Simulation summary

r²SCAN predicts that the (100) surface plane of thulium hafnium nitride TmHfN₂ (space group Fd-3m, cubic) has a surface energy of 1.5 J/m2.
GGA-PBEsol predicts that Cs₂La₄Th₂Ge₅Se₇ (space group P1, triclinic) has a calculated density of 5.87 g cm⁻³ and an E_hull (compound itself excluded from the hull) of 136 meV per atom.
r²SCAN gives the Sr-Pd-Pt compound Sr₂Pd₂Pt (space group Immm, orthorhombic) a volume per atom of 23 Å^3/atom.
r²SCAN gives the copper zinc molybdenum oxide Cu₂ZnMo₂O₈ (space group P2₁/c, monoclinic) a calculated smallest valence-to-conduction band separation at the same k-point of 1.66 eV.
r²SCAN predicts that KSc₁₈B₃₀Sb₆ (space group P-31m, trigonal) has a volume per atom of 14 Å^3/atom.
r²SCAN gives CuGa₂PN₄ (space group Pmn2₁, orthorhombic) a bulk modulus K of 205 GPa.
r²SCAN predicts that Ca2GeO4 (space group Pbca) has a calculated density of 4.41 g cm⁻³, an E_hull (compound itself excluded from the hull) of 95 meV per atom and an energy of cohesion of 5.48 eV atom⁻¹. In experiments on Ca2GeO4 (α), the density is 3.62 g/cm³.
r²SCAN+D4 predicts that Bi₂Po₃ (space group C2/m, monoclinic) has a volume per atom of 38 Å^3/atom.
r²SCAN predicts that the palladium carbide Pd₃₂C (space group Pm-3m, cubic) (spin polarisation off) has a volume per atom of 15 Å^3/atom.
r²SCAN gives Ba16LaCu7TaTe7O48 (space group Cmmm) a volume per atom of 14 Å^3/atom.
HSE predicts that the samarium yttrium platinum oxide Sm₃YPt₄O₁₄ (space group R-3m, rhombohedral) (remark: 4f levels left out) has a calculated smallest valence-to-conduction band separation at the same k-point of 3.39 eV and a calculated electronic band gap Eg with SOC included of 2.83 eV.
r²SCAN gives the manganese germanide Mn₈Ge (space group I4/mmm, tetragonal) a volume per atom of 14 Å^3/atom.
r²SCAN predicts that the barium tantalum oxide Ba₅Ta₆O₁₈ (space group P4/mmm, tetragonal) has a calculated density of 8.52 g cm⁻³, an E_hull (compound itself excluded from the hull) of 27 meV per atom, an energy of cohesion of 6.95 eV atom⁻¹ and a density of states at the Fermi energy of 0.20 per eV per atom.
r²SCAN gives the beryllium molybdenum nitride BeMoN₂ (space group R3m, rhombohedral) a calculated density of 6.28 g cm⁻³, an E_hull (compound itself excluded from the hull) of -76 meV per atom and an energy of cohesion of 5.66 eV atom⁻¹.
r²SCAN with spin-orbit coupling predicts that LiAsTeO₆ (space group P4₂nm, tetragonal) has a Rashba-like share of the spin pattern at the bottom of the conduction band (r2SCAN meta-GGA) of 0.00 % and a valence-band-edge valley splitting calculated with r²SCAN of 0.000 meV.
HSE gives Ba18Y11IrMo6O54 (space group P-1) a calculated electronic band gap of 1.6 eV.
r²SCAN+rVV10 gives the (103) surface plane of barium nickel germanide BaNi₂Ge₂ (space group I4/mmm, tetragonal) (spin polarisation off) an E_vac − EF of 3.2 eV.
r²SCAN gives KTlLa4O4Te3 (space group P4/mmm) a Wulff shape elongation of 1, an equilibrium morphology flatness of 5.83, a relative area of the most exposed facet family in the Wulff construction of 73 %, a mean specific surface energy of the Wulff polyhedron of 0.29 J/m2, an E_form (5 nm NP) of -2.587 eV atom⁻¹ and a Wulff shape sphericity Ψ of 0.58.
HSE predicts that Sb₄B₃N₃ (space group P321, trigonal) has a calculated smallest valence-to-conduction band separation at the same k-point of 0.28 eV and a calculated electronic band gap Eg with SOC included of 0.00 eV.
r²SCAN gives cubic yttrium oxide a calculated density of 5.02 g cm⁻³ and an energy of cohesion of 7.22 eV atom⁻¹. In experiments on Y2O3 (Ia-3), the density is 5.05 g/cm³ (293 K) and the cohesive energy is 7.27 eV per atom (cubic, atomization enthalpy at 298 K, thermochemical cycle).
r²SCAN gives the strontium bismuth oxide SrBiO₃ (space group P4₂/n, tetragonal) an E_f of -2.0 eV atom⁻¹.
r²SCAN+rVV10 gives the (100) surface of NaLiCr2O7 (space group Cmcm) (remark: the crystal distorts in a learned potential) an ionization energy (IE) calculated with a semilocal XC functional of 8.79 eV and a semi-local DFT electron affinity (EA) of 6.18 eV.
r²SCAN predicts that rock-salt ScC (space group Fm-3m) has an E_f of -0.3 eV atom⁻¹.
r²SCAN gives WSi₂N₄ (space group P6₃/mmc, hexagonal) a volume per atom of 10 Å^3/atom.
r²SCAN gives ScSiSe (space group P4/nmm) a magnetization M of 0.0 μB per atom.
r²SCAN gives interstitial H in TaCoB (space group Pnma) a binding energy Eb of one inserted H atom of -0.46 eV, an effective volume of one added hydrogen atom of 1.9 Å^3 and a change in total cell magnetisation on addition of one hydrogen atom of -4.91 μB.
r²SCAN predicts that the (10-1) Li₁₈Cd₁₁Sn₉SbHS₃₉ surface (space group P1, triclinic) (remark: perhaps lowered by a distortion) has a surface energy of 0.5 J/m2.
r²SCAN+U+rVV10 gives copper germanate (space group C2/m, monoclinic) a bulk modulus K of 60 GPa. When CuGeO3 (Pmma) is measured, the bulk modulus is 40 GPa.
HSE06+D3 gives SrSnS2 (space group P21/m) a magnetization M of 0.0 μB per atom.
r²SCAN gives a Hᵢ center in Zr₃Ir₃SiB₂ (space group P-62m, hexagonal) a binding energy Eb of one inserted H atom of -0.14 eV, an effective volume of one added hydrogen atom of 2.0 Å^3 and a change in total cell magnetisation on addition of one hydrogen atom of 0.00 μB.
r²SCAN predicts that the scandium zirconium nitride Sc₃ZrN₄ (space group Pm-3m, cubic) has a magnetization M of 0.0 μB per atom.
r²SCAN+rVV10 gives O in dilute solid solution in scandium hafnium carbide Sc₃HfC₃ (space group I4₁32, cubic) a solution energy of O on the C site of -6.91 eV, a C-site substitutional solution enthalpy of O at solute saturation of 0.10 eV and a relaxation volume of O on the C site of -4.2 Å^3.